| formula | space group | case | method | remark | result |
|---|---|---|---|---|---|
| transition state of the gas-phase protolysis SiH(N(CH3)2)3 + HI → SiI(N(CH3)2)3 + H2 | - | singlet pathway | ωB97X-D3(BJ) | - | magnitude of the imaginary frequency 493 cm-1; Si-H distance (additional bond between the two reactants) 1.85 Å; Si-H Mayer bond order (additional bond between the two reactants) 0.16; total Hirshfeld charge on the first reactant's atoms 0.34 e |
| polar o-ZrO2 with 6.25% of the cations replaced by Lu and 1.56% of the O sites left vacant as compensation | - | (001) film, +2% biaxial strain, Zr30Lu2O63 SQS cell, homogeneous polarization switching via Pbcm with O crossing the cation planes | HSE06 on r2SCAN+rVV10 geometries | - | calculated band gap (at the transition state) 4.38 eV |
| cubic CoSi2 | Fm-3m | off-center F on the Si site | r²SCAN | not checked against measurements | formation energy relative to that of F's most stable site (extreme Co-rich limit, where a native defect costs no energy) 0.97 eV |
| reaction of NbHF4 with H2 to form NbH2F3 and HF in the gas phase | - | - | transition-state theory with Eckart tunneling on CCSD(T)//ωB97X-D3(BJ) | the same calculation in ωB97M-V missed its lab check on rates; its basis overbinds saddles with such heavy atoms, so the barrier is probably too low | log10 of the rate constant in cm³ molecule⁻¹ s⁻¹ (100 °C, high-pressure limit) -33.0; log10 of the rate constant in cm³ molecule⁻¹ s⁻¹ (200 °C, high-pressure limit) -28.5; log10 of the rate constant in cm³ molecule⁻¹ s⁻¹ (300 °C, high-pressure limit) -25.6; log10 of the rate constant in cm³ molecule⁻¹ s⁻¹ (400 °C, high-pressure limit) -23.5 |
| InP | - | nearest-neighbor V(P)–Se(P) pair, charge +1, spin 1/2, about C1 symmetry, nucleus: P with 4 In at 2.55 to 2.56 Å, 2.55 Å from the atom with the most spin | PBEsol on HSE06 geometries | this charge is never the stable one; the isotropic part lacks core polarization; in a test radical the isotropic part was over 25% off the all-electron value | isotropic ³¹P hyperfine coupling a 122 MHz; axial ³¹P hyperfine coupling b (A∥ = a + 2b) 20.4 MHz |
| bare InSb(110) | - | reaction AsH2C(CH3)3(g) → AsHC(CH3)3* + H* (dissociative adsorption; AsHC(CH3)3 goes to the In atom and H to the Sb atom) at two bonded surface atoms (bare In and bare Sb), 1.80 nm² supercell | rev-vdW-DF2//r2SCAN+rVV10 | not checked against measurements | adsorption energy before reaction (negative if bound) -0.72 eV; reaction energy (from the separated reactants to the product) -0.45 eV |
| formation of Al(CH3CH(CH2)CH3)* and CH2CHCH2* from Al(CH3CH(CH2)CH3)(CH2CHCH2)* on the NiAl(100) surface terminated by aluminum | - | - | optB88-vdW//rev-vdW-DF2 | this method puts whole depositions too far uphill | reaction energy (each species adsorbed separately) -0.82 eV |
| CuAl2 | I4/mcm | randomly placed Ti atoms on Al sites, 2.9 per 100 lattice sites, or 4% of the Al sites | GGA-PBEsol | - | shortest distance from Ti to the nearest Ti 3.43 Å; shortest distance from Ti to the nearest Cu 2.61 Å; shortest distance from Ti to the nearest Al 2.64 Å; shortest distance from Cu to the nearest Cu 2.36 Å; shortest distance from Cu to the nearest Al 2.45 Å; shortest distance from Al to the nearest Al 2.62 Å |